Calculated properties

We ran r²SCAN+rVV10 on a single W adatom on Cu(111) with Ta in a quarter of its top layer (remark: a lower site may have been missed; the adatom is metastable, as it's lower once it enters or rearranges the surface; the adatom is partly embedded, or the surface buckles under it; the added element's arrangement is assumed) and found that its distance to the nearest Ta atom (at its lowest site) is 2.29 Å, its height above the clean surface's outermost atom (at its lowest site) is 1.55 Å, its Bader charge (at its lowest site) is 0.06 e and its magnitude of its Hirshfeld spin moment (at its lowest site) is 0.54 μB.